Calculated properties

DFT-PBEsol run on InPd2La (space group P6_3/mmc), La-site Lu, 1 in 8 finished: density of states within about 0.4 eV of the Fermi level = 0.526 states/eV per atom
TPSS run on MoW2N3 (space group Amm2), N-site P (next to 4 Mo and 2 W), under +1% of biaxial strain in the (001) plane ({10-10} on the underlying hexagonal axes), 16.7% P finished: density of states within about 0.4 eV of the Fermi level = 0.511 states/eV per atom
DFT (LDA) run on InAl2N2P (space group P3m1) finished: density of states within about 0.4 eV of the Fermi level = 0.074 states/eV per atom
SCAN run on θ-CuAl2, Cu-site Ag, 1 in 8 finished: density of states within about 0.4 eV of the Fermi level = 0.333 states/eV per atom
DFT-PBEsol run on Ge3Si2C (space group P3m1), Si-site Al (next to 4 Ge), 1 in 8 finished: density of states within about 0.4 eV of the Fermi level = 0.185 states/eV per atom
r2SCAN+D4 run on Bi3La5 (space group P6_3/mcm), neutral La self-interstitial, 32-atom cell finished: density of states within about 0.4 eV of the Fermi level = 0.937 states/eV per atom
WC run on V2W2ScHf (space group Imm2) finished: density of states within about 0.4 eV of the Fermi level = 1.543 states/eV per atom
RPBE+SOC run on TaZrB2 (space group R-3m), B-site Cl, 12.5% Cl finished: density of states within about 0.4 eV of the Fermi level = 0.319 states/eV per atom